First-principles data

[DFT (r2SCAN)] cesium tin bromide (CsSnBr3) [P4/mbm, #127], keeping the CsPbBr3 lattice: median ħω of optical transitions = 4.404 eV
[N12] LuSbO4 [I4_1/amd, #141]: median ħω of optical transitions = 8.363 eV
[HSE06+BSE] Mg2PbZnTe4 [Pm]: median ħω of optical transitions = 3.872 eV
[DFT (r2SCAN)] beta-SrGeP2O8, biaxially strained by -2.4% in the (001) plane: median ħω of optical transitions = 13.30 eV, strain energy = 12.27 meV atom⁻¹, average in-plane normal stress (+ tensile, − compressive) = -6.432 GPa
[revTPSS] CaCsSbCl6 [P312, #149], biaxially strained by +1% in the (0001) plane: median ħω of optical transitions = 7.451 eV, strain energy = 0.560 meV atom⁻¹, average in-plane normal stress (+ tensile, − compressive) = 0.258 GPa
[AK13] Cu2CaGeS4 [I-42m, #121]: median ħω of optical transitions = 6.261 eV
[r2SCAN+rVV10] SnGeO2 [Pc], +0.5% biaxial strain in the (010) plane: median ħω of optical transitions = 5.002 eV, strain energy = 0.040 meV atom⁻¹, average in-plane normal stress (+ tensile, − compressive) = 0.331 GPa
[hybrid DFT (HSE06)] cubic antiperovskite Ca3GeO [Pm-3m, #221], biaxially strained by +2% in the (001) plane (remark: doubtful): median ħω of optical transitions = 3.464 eV
[BLYP] Mg4SSe2Te [Aem2, #39]: median ħω of optical transitions = 5.710 eV, configurational energy (I-42m ordering taken as zero) = 5.693 meV atom⁻¹
[DFT (r2SCAN)] Ca2SnGeO6 [I4/m]: median ħω of optical transitions = 9.456 eV
[OFR2] Ta3SBr7 [Cm, #8], +3% uniaxial deformation along [010], cell otherwise fixed: median ħω of optical transitions = 4.755 eV
[r2SCAN+rVV10] Ga7P2As3Sb2 [Cm, #8], under an applied pressure of 2 GPa: median ħω of optical transitions = 4.208 eV